DFT results

## [Co(C6H5N3)(OH)(H2O)4]2+ in water, octahedral, singlet, ligand bound by 1 ring N, protonated at ring N; ligand, in any protonation state: benzotriazole
ωB97M-V/SMD//B3LYP-D4 with no outer waters results
Wiberg bond order from Co to the ligand's ring N: 0.43
Wiberg bond order from Co to hydroxide: 0.61
lowest Wiberg bond order from Co to water: 0.24
highest Wiberg bond order from Co to water: 0.34

## aqueous [Co(C7H3NO4)(H2O)3], distorted octahedral, quartet, ligand bound by 2 carboxyl O and 1 ring N; ligand, in any protonation state: dipicolinate
ωB97M-V/SMD//B3LYP-D4 with no outer waters results
Wiberg bond order from Co to the ligand's ring N: 0.21
Wiberg bond order from Co to the ligand's carboxyl O: 0.17
lowest Wiberg bond order from Co to water: 0.14
highest Wiberg bond order from Co to water: 0.17